DFT results

Compound; Space group; Theory; Magnetic moment [μB/atom]
tetragonal BiCdClO2; I4mm, no. 107; r²SCAN+rVV10; 0.00
hexagonal F2Pb; P-62c, no. 190; DFT-PBE; 0.00
Sr2ScTaN4; P2/m; DFT-HSE06; 0.00
CoAlB; P4/nmm; DFT-r2SCAN; 0.00
rhombohedral Al3AsO6; R3, no. 146; r²SCAN+rVV10; 0.00
coloradoite (HgTe); -; DFT-PBE; 0.00
BaRuSi; P4/nmm; DFT-r2SCAN; 0.03
tetragonal GaLi2O4Sc; I-4m2, no. 119; DFT-r2SCAN; 0.00